Computed values

formula, space group, system, functional, remark, result
GeSbSe3, R3m, on the lattice of GeSbTe3, DFT-HSE06, -, "near-Fermi-level density of states (DOS, window half-width ≈ 0.2 eV) 0.861 states/eV per atom"
tetragonal intermetallic FePdPt2, "P4/mmm, #123", "+1.5% uniaxial strain along [110], other dimensions held", DFT-HSE06, -, "near-Fermi-level density of states (DOS, window half-width ≈ 0.2 eV) 0.417 states/eV per atom; largest local magnetic moment (spin contribution) 3.845 μ_B; strain energy 3.627 meV/atom; stress along the uniaxial loading direction (positive for tension) 5.050 GPa"
orthorhombic intermetallic HfCoZn, "Cmcm, #63", -0.75% uniaxial strain along [100], WC, -, "near-Fermi-level density of states (DOS, window half-width ≈ 0.2 eV) 0.536 states/eV per atom"
orthorhombic intermetallic HfCuGa, "Immm, #71", -, vdW-DF2, -, "near-Fermi-level density of states (DOS, window half-width ≈ 0.2 eV) 0.646 states/eV per atom"
monoclinic tungsten diarsenide (WAs2), "C2/m, #12", +2% uniaxial strain along [010], OFR2, -, "near-Fermi-level density of states (DOS, window half-width ≈ 0.2 eV) 0.414 states/eV per atom; strain energy 3.745 meV/atom; stress along the uniaxial loading direction (positive for tension) 3.418 GPa"
tetragonal SrIrCoSi2 (strontium iridium cobalt silicide), "I-4m2, #119", -, DFT-HSE06, -, "near-Fermi-level density of states (DOS, window half-width ≈ 0.2 eV) 0.207 states/eV per atom; G_Hill 80.97 GPa; aggregate Young's modulus Y (VRH) 189.0 GPa; C11 263.8 GPa; C12 70.65 GPa; C13 52.38 GPa"
tetragonal intermetallic VMn2, "I4/mmm, #139", -, r2SCAN+SOC, -, "near-Fermi-level density of states (DOS, window half-width ≈ 0.2 eV) 1.063 states/eV per atom"
tetragonal LaPtSi3 (lanthanum platinum silicide), "I4mm, #107", on the lattice of LaPtGe3, DFT-PBEsol, -, "near-Fermi-level density of states (DOS, window half-width ≈ 0.2 eV) 0.300 states/eV per atom"
trigonal Hf3S2Se2Te2, "P3m1, #156", -1.5% biaxial strain in the (0001) plane, DFT-r2SCAN, -, "near-Fermi-level density of states (DOS, window half-width ≈ 0.2 eV) 0.195 states/eV per atom"
orthorhombic La2AlSi (lanthanum aluminum silicide), "Pmc21, #26", -, vdW-DF3-opt2, -, "near-Fermi-level density of states (DOS, window half-width ≈ 0.2 eV) 0.992 states/eV per atom"
SbRh3, Pm-3m, -, DFT (LDA), -, "near-Fermi-level density of states (DOS, window half-width ≈ 0.2 eV) 0.610 states/eV per atom; Fermi-surface average of v_F 3.226 10⁵ m/s"
hexagonal intermetallic LiZn3, "P63/mmc, #194", -, DFT-HSE06, -, "near-Fermi-level density of states (DOS, window half-width ≈ 0.2 eV) 0.219 states/eV per atom"
tetragonal intermetallic CaPdAl6, "P4/mmm, #123", -1.6% biaxial strain in the (001) plane, DFT-HSE06, -, "near-Fermi-level density of states (DOS, window half-width ≈ 0.2 eV) 0.254 states/eV per atom; avg. in-plane stress (+ = tension) -1.398 GPa"
Ni5Ag, Cmmm, on the lattice of Ni5In, r2SCAN-L, -, "near-Fermi-level density of states (DOS, window half-width ≈ 0.2 eV) 1.455 states/eV per atom; spin polarization near the Fermi level -77.40 %; largest local magnetic moment (spin contribution) 0.648 μ_B"
tetragonal intermetallic AgPtPd2, "P4/mmm, #123", -, DFT-r2SCAN, doubtful, "near-Fermi-level density of states (DOS, window half-width ≈ 0.2 eV) 0.958 states/eV per atom; Fermi-surface average of v_F 3.470 10⁵ m/s"
hexagonal intermetallic MoCu3, "P63/mmc, #194", -, r2SCAN+rVV10, -, "near-Fermi-level density of states (DOS, window half-width ≈ 0.2 eV) 0.722 states/eV per atom"
HfIrCoAl, F-43m, -, TPSS, -, "near-Fermi-level density of states (DOS, window half-width ≈ 0.2 eV) 0.278 states/eV per atom; Fermi-surface average of v_F 4.657 10⁵ m/s; spin polarization near the Fermi level 99.40 %; largest local magnetic moment (spin contribution) 1.033 μ_B"
L12 InPt3, -, +2.4% uniaxial strain along [001], DFT-HSE06, -, "near-Fermi-level density of states (DOS, window half-width ≈ 0.2 eV) 0.603 states/eV per atom; Fermi-surface average of v_F 4.825 10⁵ m/s; strain energy 4.983 meV/atom; stress along the uniaxial loading direction (positive for tension) 3.941 GPa"
orthorhombic Pt2As (platinum arsenide), "Immm, #71", on the lattice of Ni2As, DFT-HSE06, -, "near-Fermi-level density of states (DOS, window half-width ≈ 0.2 eV) 0.276 states/eV per atom; Fermi-surface average of v_F 9.628 10⁵ m/s"
monoclinic AsLa4PSb2, "P2/m, #10", +0.5% uniaxial strain along [001], DFT-PBEsol, -, "near-Fermi-level density of states (DOS, window half-width ≈ 0.2 eV) 0.151 states/eV per atom; strain energy 0.195 meV/atom; stress along the uniaxial loading direction (positive for tension) 0.370 GPa"
hexagonal BaRuFeS6 (barium ruthenium iron sulfide), "P-6m2, #187", -, DFT (LDA), -, "near-Fermi-level density of states (DOS, window half-width ≈ 0.2 eV) 0.369 states/eV per atom"
trigonal C2GeSi, "P3m1, #156", -, OFR2, -, "near-Fermi-level density of states (DOS, window half-width ≈ 0.2 eV) 0.196 states/eV per atom"
MoSi2-type AlAu2, "I4/mmm, #139", -, DFT (LDA), -, "near-Fermi-level density of states (DOS, window half-width ≈ 0.2 eV) 0.233 states/eV per atom; Fermi-surface average of v_F 11.60 10⁵ m/s"
Hf4CoAl, I422, -, rVV10, -, "near-Fermi-level density of states (DOS, window half-width ≈ 0.2 eV) 1.005 states/eV per atom"